Computed values

RPBE gives a single Ni adatom on 1.5% biaxially tensile-strained Cu(100) (remark: the same calculation in r2SCAN+rVV10 missed its lab check on metal adatoms) an energy of adsorption from the free atom (negative for stable adsorption) of -2.984 eV.
HSE06 ΔSCF on r2SCAN geometries predicts that an O atom (of a hydroxyl; neighbours Zn at 2.05 Å (which has 4 O), In at 2.20 Å (6 O), In at 2.50 Å (6 O); H at 0.970 Å; 0.97 Å from the defect) at interstitial H (charge +1; as a hydroxyl; nearest metals Zn at 2.4 Å, In at 2.5 Å, Zn at 2.7 Å, In at 2.7 Å and Ga at 3.0 Å) in non-crystalline In–Ga–Zn oxide with [In]:[Ga]:[Zn] = 2:1:3 (remark: a learned potential made the glass; includes a lasting rearrangement of the glass; without the cell's charged background, about 0.2 eV higher per unit of positive charge) has an O 1s core-level binding energy shift relative to the O average in the defect-free film of 1.49 eV.
HSE06 on r2SCAN geometries gives an In atom (bonded to 6 O at 2.10 to 2.25 Å) in amorphous In-Ga-Zn oxide (In:Ga:Zn = 1:4:1) (defect-free, quenched sample 4) (remark: such values missed their lab check, which had only other elements; a learned potential made the glass) a ¹¹⁵In nuclear quadrupole coupling constant (C_Q) of -63 MHz.
PBE0-D3(BJ)/SMD//B3LYP-D4 predicts that the aqueous cleavage of the Si-N bond of Si(SiH3)2(NH2)-NHSiH3 (a cluster model of silicon-rich nitride) by water (helped by H3PO4) (3 additional explicit H₂O, etchant at 1 mol L⁻¹, associative reaction path) (remark: this method missed its lab check; probably overstates the barrier, as another protonated group would leave first; ωB97M-V's Si-N barriers are far below those from measured etch rates) has an overall free-energy barrier ΔG‡ (25 °C, largest climb from the reactants or any earlier minimum) of 42.5 kJ mol⁻¹ and a log₁₀(k_TST/s⁻¹) per bond (25 °C, [etchant] = 1 M) of 5.4.